| compound | space group | system | functional | remark | result | lab value |
|---|---|---|---|---|---|---|
| Ir5Ru3 | P4/mmm | - | SevenNet-l3i5 (machine-learned potential) | - | V/N 14.3 Å³/atom | - |
| Na2CdTiO4 | I-4 | - | SevenNet-l3i5+D3(BJ) (machine-learned potential) | - | stiffness matrix element C44 31.67 GPa; polycrystalline Poisson's ratio ν (Hill average) 0.365; longitudinal wave speed cL in a polycrystal 5.025 km s⁻¹; speed of sound (shear waves, polycrystal) 2.318 km s⁻¹; ΘD (elastic) 314.7 K | - |
| YMn2Ga2C | P4/mmm | - | hybrid DFT (HSE06) | - | V/N 15.4 Å³/atom | - |
| TiWSe2Te2 | P-6m2 | - | r²SCAN+rVV10 | - | enthalpy of formation -0.57 eV atom⁻¹ | - |
| Hf2Pd3Ag | P4mm | - | MACE-MPA-0 (machine-learned potential) | without LO-TO splitting | highest phonon wavenumber at q = 0 (without LO–TO splitting) 179 cm-1 | - |
| WNiSi2 | Cm | - | MACE-MPA-0 (machine-learned potential) | without LO-TO splitting | highest phonon wavenumber at q = 0 (without LO–TO splitting) 295 cm-1 | - |
| KCdIrH6 | F-43m | - | N12 | - | relative permittivity εr (electronic contribution, averaged over directions) 5.009; directionally averaged long-wavelength refractive index 2.238; linear birefringence (e-ray index minus o-ray index) 0.000 | - |
| RbKBr2 | R-3m | - | DFT (r2SCAN) | without LO-TO splitting | highest phonon wavenumber at q = 0 (without LO–TO splitting) 126 cm-1 | - |
| Ca2AuSn | P4/mmm | - | r²SCAN+SOC | doubtful | avg. Fermi velocity vF 7.578 10⁵ m/s | - |
| Ba2PbGeO6 | P21 | - | vdW-DF2 | - | harmonic mean of the directional hole effective masses 4.545 mₑ | - |
| AlTaO4 | C2/m | on the lattice of GaTaO4 | DFT (r2SCAN) | - | static dielectric constant κ 12.2 | - |
| wurtzite AlAs | P63mc | - | DFT (r2SCAN) | - | bulk elastic modulus 76 GPa | AlAs (zincblende, F-43m): bulk modulus 74 GPa |
| WC-type ZrTe | - | - | rMS-RPBEl | - | DOS near EF (about ±0.4 eV) 0.244 states/eV per atom | - |
| RbCsAg3AuSb2 | Cm | - | N12 | - | harmonic mean of the directional hole effective masses 0.367 mₑ | - |
| Ba2ZrPbO6 | I4/m | - | r²SCAN+rVV10 | doubtful | harmonic mean of the directional hole effective masses 1.851 mₑ | - |
| MnFe2Sn | Fm-3m | - | SevenNet-l3i5 (machine-learned potential) | not the ground state | bulk elastic modulus 140 GPa | - |
| Pt3Ag2Cu | P-3m1 | - | DFT (r2SCAN) | - | ρλ along the c-axis 15.57 10⁻¹⁶ Ω m² | - |
| Sr2HfO4 | Pbam | -3% biaxial strain in the (001) plane | DFT (PBEsol) | - | V/N 14.0 Å³/atom | - |
| Ta4Au | Fmmm | - | DFT (r2SCAN) | - | DOS near EF (about ±0.2 eV) 0.892 states/eV per atom | - |
| NdInOSe2 | P4/nmm | at 4.5 GPa | BEEF-vdW | - | DOS near EF (about ±0.2 eV) 0.930 states/eV per atom; electron spin polarization in an energy window around EF 95.18 %; max. atomic spin moment ms 2.896 μB | - |
| CsLi2TeBr | I4mm | - | PET-OMAD-S (machine-learned potential) | - | bulk elastic modulus 14 GPa | - |
| Zr2Ru | P-3m1 | on the lattice of Ta2Ru | hybrid DFT (HSE06) | - | computed electronic band gap 0.00 eV | - |
| TaTiZnGa | I-4m2 | on the lattice of ZrTiZnGa | DFT (r2SCAN) | - | ρ0λ within the basal plane 9.597 10⁻¹⁶ Ω m²; ρλ along the c-axis 26.36 10⁻¹⁶ Ω m² | - |
| ordered In0.8Ga0.2As | Imm2 | -3% uniaxial strain along [100] | HSE12s | - | computed direct band gap 0.479 eV | In0.8Ga0.2As (alloy, F-43m): band gap 0.51 eV (film, 300 K, direct; epitaxial single crystal on (100) GaAs, n = 1e17-1e18 cm-3, electroreflectance) |